HfNi2Si2 [I4/mmm], Bi substituting for Ni, 1 in 10
functional: HSE06
density of electronic states g(E) within roughly 0.4 eV on either side of the Fermi level: 0.272 states/eV per atom

(101̄1)-oriented Y₂Pt₆P surface [R3̄m], 14.0 Å film
functional: HSE06
calculated Eg: 0.00 eV

Mg₄PdAu₂, (0001) thin film, about 15 Å thick (on the ordered crystal's own axes), with Al for the outermost Mg
functional: PBEsol
vacuum work function: 4.43 eV

MgMnSn [P4/nmm], substitutional arsenic on the tin site (As_{Sn}), 1 in 8
functional: HISS
density of electronic states g(E) within roughly 0.4 eV on either side of the Fermi level: 0.250 states/eV per atom
degree of spin polarisation around EF: -14.35 %
net μ_spin per cell: 34.22 μ_B
highest spin moment of any atom: 4.485 μ_B

(100)-oriented LaAu₂GaSn surface [P4/nmm], 9.1 Å film
functional: MS1
density of electronic states g(E) within roughly 0.2 eV on either side of the Fermi level: 0.578 states/eV per atom

CsRbNaYCl₆ [F4̄3m]
functional: LDA
CBM effective mass: 1.12 m₀

(001)-oriented LaPd₄Ge₂ surface [P4₂/mnm], 9.8 Å film
functional: HSE06
vacuum work function: 3.89 eV

Li₂BaSiSSe₃ [Cm], substitutional bromine on the selenium site (Br_{Se}) (site 1 of 2), 1 in 12
functional: HSE06
unit-cell edge length a: 8.414 angstrom
b lattice parameter: 9.709 angstrom
unit-cell parameter c: 6.286 angstrom
average nearest-neighbor distance at the doped site: 2.682 angstrom
volumetric strain based on volume per atom: 1.724 %

(100)-oriented YScSb surface [P4/nmm], 6.4 Å film
functional: LDA
remark: doubtful: it includes the strain energy of another functional's geometry
E_surf: 1.41 J m-2

BaCaZn2Sn2 [Imm2]
functional: PBEsol
atomic volume: 27.5 Å³/atom

MnFe₂ZnN [P4/mmm]
functional: LDA
density of electronic states g(E) within roughly 0.4 eV on either side of the Fermi level: 1.108 states/eV per atom
degree of spin polarisation around EF: -15.26 %
highest spin moment of any atom: 2.337 μ_B

LaScSe2 [R-3m], (11-20) surface, 7.9 Å film
functional: r²SCAN
mean distance to the closest neighbouring atom: 2.733 angstrom
slab thickness between the outermost nuclei: 6.273 angstrom
closest atom–atom distance: 2.563 angstrom

NbPd₁₄Al [P4/mmm], neutral palladium vacancy (V_{Pd}) (site 2 of 5), 32-atom cell
functional: HSE06
density of electronic states g(E) within roughly 0.4 eV on either side of the Fermi level: 0.645 states/eV per atom

TaZn₃ [P4/mmm], substitutional gallium on the zinc site (Ga_{Zn}) (next to 4 Ta and 8 Zn), 1 in 24
functional: PBEsol
density of electronic states g(E) within roughly 0.4 eV on either side of the Fermi level: 0.295 states/eV per atom

(110)-oriented ZrAuGa surface [Pnma], 6.9 Å film
functional: r²SCAN+D3(BJ)
E_surf: 2.09 J m-2

MgZr3Ti2 [P4/mmm]
functional: SevenNet-l3i5 (machine-learned potential)
C44: 24.40 GPa
VRH Poisson's ratio: 0.404
longitudinal acoustic velocity (polycrystalline average): 4.717 km s⁻¹
polycrystalline shear wave velocity: 1.896 km s⁻¹
elastic-constant Debye temperature TD: 230.4 K

Sr₂CuO₃ [Immm]
functional: r²SCAN+rVV10
density of electronic states g(E) within roughly 0.4 eV on either side of the Fermi level: 0.122 states/eV per atom

(100)-oriented perovskite ZnGeO₃ surface [Pnma], 5.1 Å film
functional: r²SCAN+SOC
ionisation energy: 6.54 eV

TiS3 [P21/m], Au substituting for Ti, 1 in 8
functional: LDA
remark: doubtful
net μ_spin per cell: 0.499 μ_B
highest spin moment of any atom: 0.066 μ_B

Ba₂TaO₄ [I4/mmm]
functional: r²SCAN
unit-cell edge length a: 4.086 angstrom
unit-cell parameter c: 13.43 angstrom
calculated density: 7.699 g/cm3
mean distance to the closest neighbouring atom: 2.219 angstrom
closest atom–atom distance: 2.026 angstrom

Ta₆W₅Al [C2/m], substitutional zirconium on the tungsten site (Zr_{W}) (site 3 of 3), 1 in 10
functional: MS0
density of electronic states g(E) within roughly 0.4 eV on either side of the Fermi level: 0.720 states/eV per atom

Al2SSe2 [I41md]
functional: HSE06
calculated largest eigenvalue gap in the neighborhood of the Fermi level: 3.619 eV
calculated ε(lowest unoccupied) − ε(highest occupied): 3.619 eV

Mg₂CdZn₃S₆ [P31m]
functional: HSEsol
remark: doubtful: it includes the strain energy of another functional's geometry
mixing energy relative to MgZnS₂ and CdZnS₂ in the P3m1 structure: -1.846 meV per atom

β-PbO, substitutional hafnium on the lead site (Hf_{Pb}), 1 in 16
functional: r²SCAN+rVV10
remark: doubtful
energy of substitution: -2.51 eV

Ca2Zn3In [Cm]
functional: optB88-vdW
density of electronic states g(E) within roughly 0.4 eV on either side of the Fermi level: 0.484 states/eV per atom

In6PAs5 [R3], neutral As-on-P antisite, 48-atom cell, from the pure elements
functional: HSE06
remark: doubtful: it includes the strain energy of another functional's geometry
E_form: -0.11 eV

Co₂AlSi, (110) thin film, about 8 Å thick (on the ordered crystal's own axes)
functional: HSE06
remark: doubtful: a missing or small moment may come from starting with too little spin, or none
density of electronic states g(E) within roughly 0.2 eV on either side of the Fermi level: 0.366 states/eV per atom

(0001)-oriented ScIr₂Ga₄ surface [R3̄m], 13.8 Å film
functional: LDA
remark: doubtful: it includes the strain energy of another functional's geometry
E_surf: 1.59 J m-2

CdNbVO₆ [Amm2]
functional: HSE06
atomic volume: 18.7 Å³/atom

YCuBi2 [P4/nmm], (101) surface, 8.1 Å film
functional: r²SCAN
density of electronic states g(E) within roughly 0.2 eV on either side of the Fermi level: 0.191 states/eV per atom

TaRh3 [R-3m], (0001) surface, 4.4 Å film
functional: PBEsol
vacuum work function: 4.97 eV

Ga2Al2BP5 [Cm]
functional: r²SCAN
ΔEf: -0.48 eV/atom